We ran DFT (r2SCAN) on CsAg2As (space group I41/amd) and found that its ρ is 5.04 g cm⁻³, its E_hull (compound itself excluded from the hull) is 109 meV atom⁻¹ and its E_coh is 2.54 eV per atom.
We ran HSEsol on chalcopyrite AgInS2 (space group I-42d) and found that its theoretical minimum direct band gap is 1.40 eV, its ρ is 4.99 g cm⁻³ and its E_hull (compound itself excluded from the hull) is -49 meV atom⁻¹. Measurements on AgInS2 (I-42d) find a band gap of 1.91 eV (chalcopyrite, 300 K, direct, unpolarised light, photoconductivity) and a density of 5 g/cm³ (chalcopyrite, X-ray).